amorphous In-Ga-Zn oxide (In:Ga:Zn = 10:1:1), In atom (neighbours O at 2.07, 2.12, 2.15 and 2.16 Å; H at 1.89 Å; nearest metal In at 3.30 Å; 1.9 Å from the defect) at an O vacancy holding one H (charge -1; as H on metal; the missing O was bonded to 3 In and 1 Ga; nearest metals In at 1.8 Å, Ga at 1.9 Å, In at 2.4 Å, In at 2.8 Å and In at 3.4 Å) by r2SCAN ΔSCF (remark: not checked against measurements; a learned potential made the glass; it may ionize in a larger cell; metals trap two of the electrons, and in HSE06 such forms are almost never as stable as charge +1; without the cell's charged background, about 0.2 eV higher per unit of positive charge) -> ΔE$_B$(In 3d) with respect to the pristine-film In average -0.20 eV